Formula; Symmetry; Case; Functional; Remark; Result
SrTiIrAl; F-43m; -; DFT-HSE06; -; "theoretical minimum direct band gap 1.408 eV; hole effective mass (harmonic mean over directions) 0.492 m0; single-crystal elastic constant C11 186.4 GPa; single-crystal elastic constant C12 87.92 GPa; single-crystal elastic constant C44 -1.43 GPa"
AsLa4Te2Ti; P2/m, #10; -; DFT-r2SCAN; -; mean distance d_avg of the 6 nearest atoms from the Ti site 3.165 Å
C12H12N2Te2; P-1, #2; -; TASK; -; theoretical electronic band gap 2.01 eV
Fe4Hf3In; R-3m, #166; -; r²SCAN+rVV10; -; formation energy per atom -0.01 eV/atom
Ruddlesden-Popper Sr2TiO4; I4/mmm; -; vdW-DF-cx; doubtful: the differences between the cells may be largely numerical noise or rounding; CBM effective mass 0.60 m0
In7P2As2Sb3; R3m; -; DFT-HSE06; -; theoretical electronic band gap 0.00 eV
AgI6Ta; C2/m, #12; on the lattice of NaTaI6; PBE0; -; theoretical electronic band gap 1.73 eV
BaHgP2Sr; Cmc2_1, #36; -; GLLB-SC; -; theoretical minimum direct band gap 1.147 eV